r2SCAN+rVV10 run on column-ordered Y-substituted AlN (16.7% of cations, whole columns along c) in the layered hexagonal structure with the buckling fixed at zero, no external stress, supercell composition Al₄₀Y₈N₄₈ finished: volume per cation site = 21.96 Å³, c/a ratio = 1.316
HSE06 hybrid DFT run on zinc-blende GaAs (F-43m), Au on Ga's site, in its lowest form at each charge finished: relaxation volume (charge -1, Fermi level at the valence band top) = 4.1 Å³, relaxation volume (charge -1, Fermi level at the conduction band bottom) = -14.7 Å³, slope of the formation energy with tensile biaxial strain in the (001) plane (charge -1, Fermi level at the valence band top, minimum over orientations) = -89 meV/%, slope of the formation energy with tensile biaxial strain in the (001) plane (charge -1, Fermi level at the valence band top, maximum over orientations) = 13 meV/%, slope of the formation energy with tensile strain under uniaxial stress along [110] (charge -1, Fermi level at the valence band top, minimum over orientations) = -43 meV/%, slope of the formation energy with tensile strain under uniaxial stress along [110] (charge -1, Fermi level at the valence band top, maximum over orientations) = 6 meV/%
rev-vdW-DF2 run on PCH₃ on the Al/Cu-terminated (101) facet of the θ phase of CuAl₂ (remark: this method missed its lab check) finished: formation energy (against CH4(g), PH3(g) and H2(g)) = -0.38 eV
TASK on r2SCAN geometries run on InAlP2 (P-4m2) with Sn on 12.5% of the In sites (1.4×10²¹ cm⁻³), ordered alloy, periodic array of neutral dopants, at the undoped r2SCAN lattice, no spin-orbit coupling (remark: the same calculation in HSE06 missed its lab check; the band edge that is followed isn't the host's outermost in this method; its carriers are neither clearly free nor bound) finished: calculated change in the band gap on doping (between the host-like band edges) = -0.069 eV
rev-vdW-DF2 with HSE06 band edges run on rutile GeO2 (P42/mnm), P on O's site, with the pure elements as reservoirs (remark: an unsure finite-size correction; not checked against measurements) finished: formation energy with Fermi level in mid gap = 5.25 eV, most stable charge with Fermi level in mid gap = 5 e
RPBE//rev-vdW-DF2 run on CH₃CH(CH₃)OH* → CH₃CH(CH₃)O* + H* on Ru(0001) at an hfac precoverage of 1.3 nm⁻², 1.59 nm² cell, hfac: hexafluoroacetylacetonate (remark: the barrier may be too high, as the path starts above the reactants' lowest state) finished: activation barrier from the adsorbed reactant = 1.19 eV
r2SCAN meta-GGA run on polar orthorhombic (Pca21) Hf0.5Zr0.5O2 with Al on 6.25% of the cation sites, Ti on 3.12% of the cation sites and compensating vacancies on 1.56% of the O sites, stress-free, one quasi-random Zr15Hf14Al2TiO63 cell, single domain, axis 1 the long one and 3 along the polarization as counted from fluorite (remark: not checked against measurements; uncertain, as one strain is very soft) finished: piezoelectric constant d33 = -1.6 pm/V, piezoelectric constant d31 = -8.6 pm/V, piezoelectric constant d32 = -1.9 pm/V, piezoelectric constant d15 = -8.0 pm/V, piezoelectric constant d24 = 13.5 pm/V
transition-state theory on r2SCAN+rVV10 with PBEsol's prefactor run on one Au adatom at the triangular-microfaceted B step of the Zr(0001) surface (remark: this method missed its lab check on barriers; the slab's magnetism may be an artefact; only a scale, as the barrier is under 3 kT) finished: rate per path of hopping on the terrace (400 °C) = 1.1e+11 s⁻¹
HSE06 on r2SCAN geometries run on a-In-Ga-O (cation ratio In:Ga = 3:1), O atom (bonded to 4 In; 2.86 Å from the defect) at interstitial H (charge -1; as H on metal; nearest metals In at 1.8 Å, In at 2.1 Å, In at 2.8 Å, In at 2.9 Å and In at 3.5 Å) (remark: such values missed their lab check; a learned potential made the glass; usually not the lowest form at this charge) finished: quadrupole coupling C_Q of ¹⁷O = 1.96 MHz
r2SCAN meta-GGA run on Cu (No. 225), Mn_Cu-B_i pair, 2.06 Å pair in a 108-site cell, 4 host atoms common to both first shells, B–Cu coordination number 5 finished: magnetic moment of Mn = 3.61 μB, magnetic moment of B = 0.09 μB
harmonic transition-state theory on optB88-vdW//rev-vdW-DF2 run on reaction CH3OH* → CH3* + OH* on Rh(111) precovered with 2.5 Me-amd per nm², 1.57 nm² cell, Me-amd: N,N'-dimethylacetamidinate (remark: the same calculation in rev-vdW-DF2 missed its lab check on clean surfaces' barriers; the barrier may be too high, as the path starts above the reactants' lowest state) finished: log10 of the forward rate constant in s⁻¹ (200 °C) = -7.2, log10 of the forward rate constant in s⁻¹ (300 °C) = -3.7, log10 of the forward rate constant in s⁻¹ (400 °C) = -1.3, log10 of the backward rate constant in s⁻¹ (300 °C, per site at unit coverages) = -3.3, log10 of the reaction probability per collision from the gas (300 °C, if the layer doesn't block it) = -12.0
DD-PBE0 on HSE06 geometries run on wurtzite ZnO (P63mc), Ir on Zn's site, charge +2, spin 1/2, about Cs symmetry, nucleus: Ir with 5 O at 1.92 to 2.07 Å, part of the defect and with the most spin (remark: sensitive to the k-mesh) finished: net spin on the atom (in its Voronoi cell) = 0.636 electrons
r2SCAN meta-GGA run on a-Ga-Zn-O (cation ratio Ga:Zn = 1:1), Zn atom (bonded to 4 O; 3.68 Å from the defect) at interstitial H (charge -1; as H on metal; nearest metals Zn at 1.6 Å, Zn at 1.7 Å, Ga at 2.8 Å, Ga at 3.3 Å and Zn at 3.4 Å) (remark: not checked against measurements; a learned potential made the glass; usually not the lowest form at this charge; includes a lasting rearrangement of the glass; without the cell's charged background, about 0.2 eV higher per unit of positive charge; with the core hole its sign may differ) finished: initial-state Zn 1s binding-energy shift (relative to its element's mean in the defect-free film) = 0.10 eV, initial-state Zn 1s binding-energy shift (relative to the same atom without the defect) = -0.32 eV
optB86b-vdW on r2SCAN geometries run on Si₂Ti (No. 63), manganese-on-titanium substitution, element-rich limits at μ_i = μ_i(pure element) or where a vacancy formation energy reaches zero, other compounds neglected (remark: not checked against measurements) finished: solution energy (Ti-rich, Mn from bulk Mn) = 2.07 eV, solution energy (Si-rich, Mn from bulk Mn) = 0.37 eV
HSE06 on r2SCAN geometries run on amorphous In-Zn oxide (In:Zn = 1:3), O atom (bonded to 1 In and 3 Zn; 2.95 Å from the defect) at interstitial H (charge -1; as H on metal; nearest metals Zn at 1.6 Å, Zn at 1.7 Å, Zn at 2.7 Å, In at 2.9 Å and Zn at 3.2 Å) (remark: such values missed their lab check; a learned potential made the glass; usually not the lowest form at this charge; includes a lasting rearrangement of the glass; the sign means little, as η is near 1) finished: quadrupole coupling C_Q of ¹⁷O = 1.74 MHz
PBEsol on HSE06 geometries run on amorphous HfO2 on amorphous In3GaZn2O8, N on O's site with added H (charge 0; 0.9 Å into the amorphous In3GaZn2O8 from the interface; nearest its centre are H at 0.5 Å, N at 0.5 Å and Ga at 2.0 Å) in a stack (remark: atoms' shifts narrowly missed their lab check; one small model of the interface) finished: initial-state O 1s binding-energy shift caused by the defect (one atom 3.5 Å from the defect's centre) = 0.00 eV, initial-state O 1s binding-energy shift caused by the defect (one atom 3.6 Å from the defect's centre) = 0.09 eV, initial-state O 1s binding-energy shift caused by the defect (one atom 4.2 Å from the defect's centre) = 0.01 eV, initial-state O 1s binding-energy shift caused by the defect (one atom 4.3 Å from the defect's centre) = -0.01 eV
LAK on r2SCAN geometries run on amorphous 3:2:1 indium-gallium-zinc oxide, Ga atom (bonded to 4 O; 2.70 Å from the defect) at interstitial H (charge -1; as a hydroxyl; nearest metals Ga at 2.3 Å, Zn at 2.6 Å, In at 2.7 Å, Ga at 2.7 Å and Ga at 3.0 Å) (remark: such values missed their lab check; a learned potential made the glass; it may ionize in a larger cell; metals trap two of the electrons, and in HSE06 such forms are almost never as stable as charge +1; the sign means little, as η is near 1) finished: quadrupole coupling C_Q of ⁷¹Ga = 14.3 MHz
r2SCAN meta-GGA run on a-Ga-Zn-O (cation ratio Ga:Zn = 2:1), Ga atom (bonded to 4 O; 2.35 Å from the defect) at interstitial H (charge +1; as a hydroxyl; nearest metals Ga at 2.3 Å, Ga at 2.5 Å, Ga at 2.5 Å, Ga at 2.7 Å and Zn at 2.8 Å) (remark: not checked against measurements; a learned potential made the glass; includes a lasting rearrangement of the glass; without the cell's charged background, about 0.2 eV higher per unit of positive charge; with the core hole its sign may differ) finished: initial-state Ga 1s binding-energy shift (relative to its element's mean in the defect-free film) = 0.11 eV, initial-state Ga 1s binding-energy shift (relative to the same atom without the defect) = 0.21 eV
a mean-field microkinetic model on rev-vdW-DF2 (worse than guessing on published processes) run on thermal ALD of ZrAl3 on Al-terminated D023-ZrAl3(110) from Zr(N(CH3)2)3Cp, then Al(N(CH3)2)3, then H2, doses: 10 Pa for 2 s then 100 Pa for 10 s then 100 Pa for 10 s, with 5 s purges (remark: this model missed its lab check; the model has no sink for the precursor's carbon, so any that stays limits growth; saturation is unsure, as dense layers rebuild the surface; no growth of ZrAl3, with solid AlN favoured; that may be false, as this functional puts deposition too far uphill; not yet steady) finished: net Al growth per cycle (300 °C) = 0.38 atoms/nm², net Zr growth per cycle (300 °C) = 0.00 atoms/nm²
DD-r2SCAN + one-dimensional multiphonon theory with HSE06 coupling run on monoclinic ZrO2 (P21/c), C on O's site, on the O site with 3 Zr neighbours at a mean 2.09 Å, net spin 2 μB at charge +2 and 1 μB at charge +1, in a metastable form at charge +2 (remark: one charge is never the lowest (negative U); other routes probably dominate; such values missed their lab check badly, and real capture can be far faster) finished: direct multiphonon capture cross-section at 300 K (electron capture at charge +2) = 2.7e-22 cm²
r2SCAN+rVV10 run on individual Mg adatom on the (2×1) reconstruction of Si(100) with all dimer atoms singly H-terminated, unreacted on the surface (remark: this method missed its lab check; the intact adatom is only metastable) finished: binding energy against the free atom (positive if bound) = 0.29 eV
PBEsol on HSE06 geometries run on HfZrO4 (Pc), Ta on Hf's site, polar orthorhombic phase, Hf and Zr in alternate (001) planes, charge 0, spin 1/2, about C1 symmetry, nucleus: Ta with 7 O at 2.03 to 2.27 Å, part of the defect and with the most spin (remark: transition-metal guests' couplings missed their lab check; much of the isotropic part may be the PAW potential's error; the PAW potential made test molecules' isotropic parts too large; the orbital term is left out, and may be large; the isotropic part lacks core polarization) finished: isotropic ¹⁸¹Ta hyperfine coupling a = -247 MHz
HSE06 hybrid DFT run on diamond-cubic Ge (No. 227), vacancy-fluorine pair (v_Ge–Fᵢ), lowest-energy configuration for each charge state (remark: the spin is unsure) finished: lowest principal value of the elastic dipole (positive if it expands the crystal) (charge -1, Fermi level at the valence band top) = -4.9 eV, middle principal value of the elastic dipole (positive if it expands the crystal) (charge -1, Fermi level at the valence band top) = -4.4 eV, highest principal value of the elastic dipole (positive if it expands the crystal) (charge -1, Fermi level at the valence band top) = 6.9 eV
PBEsol on HSE06 geometries run on HfO₂ (No. 29), scandium-tantalum pair (Sc_Hf–Ta_Hf), charge -1, spin 1/2, about C1 symmetry, nucleus: Hf with 7 O at 2.03 to 2.26 Å, 3.41 Å from the atom with the most spin (remark: hardly checked against measurements for such a metal; the electron may be partly the host's own; the isotropic part lacks core polarization) finished: isotropic ¹⁷⁷Hf hyperfine coupling a = 7.70 MHz, axial ¹⁷⁷Hf hyperfine coupling b (A∥ = a + 2b) = -0.41 MHz